Simulation summary

| formula | symmetry | system | theory | remark | result |
|---|---|---|---|---|---|
| scission of surface-bound Ni(CO)₂ into surface-bound Ni(CO) and CO on Ni(111) | - | - | RPBE//rev-vdW-DF2 | this method puts whole depositions too far uphill | energy of reaction with all species adsorbed separately 0.01 eV |
| the gas-phase dissociation Nb(SH)⁻ → Nb + SH⁻ | - | - | ωB97M-V//ωB97X-D3(BJ) | not checked against measurements; a ground state's spin is unsure | D(0 K) 2.18 eV |
| cubic W (tungsten) | Im3̄m, cubic | Cl–vacancy complex, Cl next to 9 W | r2SCAN | rough, from a coarse k-mesh | relaxation volume ΔV_rel 0.4 Å^3 |
| the reaction Ti(CH3CH(CH2)CH3)Br3* → TiBr3* + CH3CH(CH2)CH3* on Al-terminated γ-TiAl(110) | - | - | harmonic transition-state theory on optB88-vdW//rev-vdW-DF2 | the same calculation in rev-vdW-DF2 missed its lab check on barriers | decadic logarithm of the forward rate coefficient in s⁻¹ at 200 °C 8.8; decadic logarithm of the forward rate coefficient in s⁻¹ at 300 °C 9.5; decadic logarithm of the forward rate coefficient in s⁻¹ at 400 °C 10.0; log10 k_b (s⁻¹ per site, unit coverages) at 300 °C 9.8 |
| alpha-quartz SiO2 | P3221 | Zr on Si's site next to a vacancy of O, charge -1, spin 1/2, about C1 symmetry, nucleus: Zr with 3 O at 1.98 to 2.01 Å, part of the defect and with the most spin | PBEsol on HSE06 geometries | hardly checked against measurements for such a metal; much of the isotropic part may be the PAW potential's error; the isotropic part is numerically unsure by about 3 MHz; the orbital term is left out, and may be large; the isotropic part lacks core polarization | ⁹¹Zr isotropic hyperfine coupling constant 24.2 MHz |
| amorphous InGaZnO_x (In/Ga/Zn molar ratio 1/2/1) | - | O atom (bonded to 1 In and 3 Zn; 2.67 Å from the defect) at interstitial H (charge -1; as H on metal; nearest metals Ga at 1.7 Å, In at 2.1 Å, In at 2.4 Å, Zn at 2.8 Å and In at 3.0 Å) | LAK on r²SCAN geometries | such values missed their lab check; a learned potential made the glass; usually not the lowest form at this charge; includes a lasting rearrangement of the glass | electric quadrupole coupling constant C_Q of the O-17 nucleus 1.49 MHz |
| aqueous species Hf(C₄H₄O₆)(H₂O)₆²⁺ | - | square antiprismatic, singlet, ligand bound by 1 alcohol O and 1 carboxyl O, protonated at alcohol O and carboxyl O; ligand, in any protonation state: L-tartrate | ωB97M-V/SMD//B3LYP-D4 with no outer waters | - | partial charge on Hf from IAO population analysis 1.78 e; intrinsic atomic orbital charge on the L-tartrate ligand -1.04 e; average IAO charge per water ligand 0.21 e; q_IAO(most positive H) 0.447 e |
| pristine RuAl(110) | - | surface Ru atom (bonded to H, 6 Al and 4 Ru; level with the adsorbate-free surface's top heavy atom; one of 2 alike) beside reacted Pt(MeCp)Me3 (split into C8H12Pt (on Al and Ru), CH3 (on Al and Ru) and H (on Ru)), coverage 1.00 per nm² | r²SCAN on r²SCAN+rVV10 geometries | other products may be lower | Bader atomic charge q(Ru) in the electronic ground state -1.64 e; Bader charge on Ru in the core-hole state, including the charge of the hole -1.51 e; max–min spread in initial-state Ru 3d5/2 chemical shifts among like atoms 0.07 eV |